When monoclinic CuNi$_{6}$Zr$_{2}$ (space group C2/m, no. 12) is calculated with r²SCAN, the mean Bader basin volume V$_{Bader}$ of Zr is 13.1 Å³, the mean Bader basin volume V$_{Bader}$ of Ni is 12.8 Å³ and the mean Bader basin volume V$_{Bader}$ of Cu is 11.9 Å³.

When Ni3Ir (space group Pnma) is calculated with r²SCAN, the mean Bader basin volume V$_{Bader}$ of Ni is 10.4 Å³ and the mean Bader basin volume V$_{Bader}$ of Ir is 15.6 Å³.

When triclinic C$_{16}$H$_{14}$FeN$_{5}$O$_{3}$S (space group P-1, no. 2) is calculated with r2SCAN+rVV10, the mean Bader basin volume V$_{Bader}$ of Fe is 11.5 Å³, the mean Bader basin volume V$_{Bader}$ of C is 10.4 Å³, the mean Bader basin volume V$_{Bader}$ of O is 17.7 Å³, the mean Bader basin volume V$_{Bader}$ of N is 14.0 Å³, the mean Bader basin volume V$_{Bader}$ of H is 5.9 Å³ and the mean Bader basin volume V$_{Bader}$ of S is 28.8 Å³.

When BaLaAu (space group Cmcm) is calculated with r²SCAN, the mean Bader basin volume V$_{Bader}$ of Ba is 29.9 Å³, the mean Bader basin volume V$_{Bader}$ of La is 35.1 Å³ and the mean Bader basin volume V$_{Bader}$ of Au is 39.1 Å³.

We ran r²SCAN on Zr3Mn7Fe2 (space group R-3m) and found that its mean Bader basin volume V$_{Bader}$ of Zr is 15.6 Å³, its mean Bader basin volume V$_{Bader}$ of Mn is 15.3 Å³ and its mean Bader basin volume V$_{Bader}$ of Fe is 14.8 Å³.

When RbY2AgTe4 (space group Cmcm) is calculated with r2SCAN+rVV10, the mean Bader basin volume V$_{Bader}$ of Rb is 27.2 Å³, the mean Bader basin volume V$_{Bader}$ of Ag is 22.4 Å³, the mean Bader basin volume V$_{Bader}$ of Y is 16.9 Å³ and the mean Bader basin volume V$_{Bader}$ of Te is 44.9 Å³.

When monoclinic CsI$_{6}$MgTi (space group C2, no. 5) is calculated with r2SCAN+U+rVV10, the mean Bader basin volume V$_{Bader}$ of Cs is 40.6 Å³, the mean Bader basin volume V$_{Bader}$ of Mg is 6.5 Å³, the mean Bader basin volume V$_{Bader}$ of Ti is 11.7 Å³ and the mean Bader basin volume V$_{Bader}$ of I is 50.5 Å³.

We ran r²SCAN on tetragonal Ga$_{2}$PtY$_{5}$ (space group I4/mcm, no. 140) and found that its mean Bader basin volume V$_{Bader}$ of Y is 19.1 Å³, its mean Bader basin volume V$_{Bader}$ of Pt is 44.0 Å³ and its mean Bader basin volume V$_{Bader}$ of Ga is 30.8 Å³.

When Co2NbIn (space group P4/mmm) is calculated with r²SCAN, the mean Bader basin volume V$_{Bader}$ of Co is 14.3 Å³, the mean Bader basin volume V$_{Bader}$ of Nb is 13.8 Å³ and the mean Bader basin volume V$_{Bader}$ of In is 17.6 Å³.

When monoclinic Ag$_{4}$Ga$_{2}$Y$_{3}$ (space group C2/m, no. 12) is calculated with r²SCAN, the mean Bader basin volume V$_{Bader}$ of Y is 16.4 Å³, the mean Bader basin volume V$_{Bader}$ of Ag is 25.0 Å³ and the mean Bader basin volume V$_{Bader}$ of Ga is 22.1 Å³.

We ran r²SCAN on Y6Fe2Cu (space group Immm) and found that its mean Bader basin volume V$_{Bader}$ of Y is 22.2 Å³, its mean Bader basin volume V$_{Bader}$ of Fe is 28.0 Å³ and its mean Bader basin volume V$_{Bader}$ of Cu is 36.1 Å³.

When monoclinic Se$_{2}$TeZn$_{3}$ (space group Cc, no. 9) is calculated with r2SCAN+rVV10, the mean Bader basin volume V$_{Bader}$ of Zn is 15.3 Å³, the mean Bader basin volume V$_{Bader}$ of Te is 37.7 Å³ and the mean Bader basin volume V$_{Bader}$ of Se is 30.9 Å³.